wurtzite AlN with Be on 12.5% of the cation sites and Ge on 12.5% of the cation sites (stress-free, one quasi-random Al36Be6Ge6N48 cell) was studied in r²SCAN+rVV10, where its mean Bader charge on Al atoms equals 2.50 e, its mean Bader charge on Ge atoms equals 2.08 e, its mean Bader charge on Be atoms equals 1.73 e and its mean Bader charge on N atoms equals -2.35 e. Within r²SCAN+rVV10, Al0.67Sc0.33N (wurtzite), B content 8.33% of cation sites ((0001) film, +1% epitaxial strain, one Al28Sc16B4N48 SQS supercell) is found to have a mean Bader charge on Al atoms of 2.49 e, a mean Bader charge on Sc atoms of 1.89 e, a mean Bader charge on B atoms of 2.24 e and a mean Bader charge on N atoms of -2.27 e. Within r²SCAN+rVV10, Al0.83Sc0.17N in the flat-layer P6_3/mmc-type hexagonal structure (planarity imposed), 2.08% of cation sites occupied by La (0 GPa, Al39Sc8LaN48 quasirandom supercell, single configuration) is found to have a mean Bader charge on Al atoms of 2.51 e, a mean Bader charge on La atoms of 1.75 e, a mean Bader charge on Sc atoms of 1.88 e and a mean Bader charge on N atoms of -2.39 e. B1-phase AlN with Sc occupying 66.7% of cation sites (0 GPa, Sc32Al16N48 quasirandom supercell, single configuration) was studied in r²SCAN+rVV10, where its mean Bader charge on Al atoms equals 2.51 e, its mean Bader charge on Sc atoms equals 1.89 e and its mean Bader charge on N atoms equals -2.09 e. B-Lu co-doped wurtzite AlN with 4.17% B and 4.17% Lu on the cation sites (0 GPa, Al44B2Lu2N48 quasirandom supercell, single configuration) was studied in r²SCAN+rVV10, where its mean Bader charge on Al atoms equals 2.50 e, its mean Bader charge on B atoms equals 2.18 e, its mean Bader charge on Lu atoms equals 1.92 e and its mean Bader charge on N atoms equals -2.46 e. Within r²SCAN+rVV10, Mg-Hf co-doped wurtzite AlN with 16.7% Mg and 16.7% Hf on the cation sites ((0001) film, -1% epitaxial strain, one Al32Mg8Hf8N48 SQS supercell) is found to have a mean Bader charge on Al atoms of 2.50 e, a mean Bader charge on Mg atoms of 1.69 e, a mean Bader charge on Hf atoms of 2.31 e and a mean Bader charge on N atoms of -2.33 e. Within r²SCAN+rVV10, Pca2₁ ZrO2 with 6.25% Al on cation sites, compensated by vacancies on 1.56% of O sites ((001) film, -3% epitaxial strain, one Zr30Al2O63 SQS supercell) is found to have a mean Bader charge on Al atoms of 2.60 e, a mean Bader charge on Zr atoms of 2.68 e and a mean Bader charge on O atoms of -1.36 e. Within r²SCAN+rVV10, In-Y co-doped wurtzite AlN with 4.17% In and 4.17% Y on the cation sites (0 GPa, Al44In2Y2N48 quasirandom supercell, single configuration) is found to have a mean Bader charge on Al atoms of 2.50 e, a mean Bader charge on In atoms of 1.54 e, a mean Bader charge on Y atoms of 1.98 e and a mean Bader charge on N atoms of -2.44 e.